Simulation summary

| formula | space group | method | remark | result |
|---|---|---|---|---|
| Ca2Rh3Ni | R-3m | HSE06 | without LO-TO splitting | ω_max(Γ) 253 cm⁻¹ |
| SrPbN₂ | I4̄2d, tetragonal | HSE06 | - | atomic volume 18 Å^3/atom |